DFT results

We ran LDA on a selenium-on-silicon substitution (Se_Si) in Ca3SiO (space group Imma) (1 in 6) (remark: doubtful: it includes the strain energy of another functional's geometry) and found that its ΔE_sub is -0.82 eV.